Calculated properties

We ran a collision-limit estimate on CCSD(T)//PBE0-D3(BJ) on the gas-phase reaction W(CO)5(NCMe) → W(CO)4(NCMe) + CO (NCMe: acetonitrile) (remark: not checked against measurements) and found that its log10(k∞,max/s⁻¹) at 200 °C is 0.6, its log10(k∞,max/s⁻¹) at 300 °C is 3.9 and its log10(k∞,max/s⁻¹) at 400 °C is 6.2.